DFT results

transition-state theory on ωB97M-V//r2SCAN+rVV10 gives the reaction Hf(NMe2)4 → HfC8H24N4(H)* (in which the surface's O-H bond parts, with what it took from the surface in brackets; Hf(NMe2)4 = tetrakis(dimethylamido)hafnium) at a full inhibitor layer of pinacolborane (bound by HBpin + H* → BC6H12O2* + H2; 3.3 per nm²) on a-HfO2 with a surface OH coverage of 6.7 per nm² (supercell area 1.19 nm², p_gas = 10 Pa) (remark: not checked against measurements; a higher saddle may lie on the way; one patch of a glass that a learned potential made; the product can fall back, so it assumes a further step that takes 1 s; with estimated vibrations) a log10 of the site-normalised net rate (s⁻¹) at 150 °C, parallel reactions not considered of -34.3, a log10 of the site-normalised net rate (s⁻¹) at 250 °C, parallel reactions not considered of -31.7 and a log10 of the site-normalised net rate (s⁻¹) at 350 °C, parallel reactions not considered of -30.0.